Simulation summary

Task: estimate the DFT (PBEsol) result for CdRbSb [P4/nmm] ((001)-plane biaxial strain: +2.4%, cell clamped out of plane) (remark: without LO-TO splitting).
Answer: highest phonon wavenumber at q = 0 (without LO–TO splitting) 133 cm⁻¹

Q: What does rVV10 give for PbAs₂S₂Te₂ [R3̄m] (remark: without LO-TO splitting)?
A: The highest phonon wavenumber at q = 0 (without LO–TO splitting) is 239 cm⁻¹.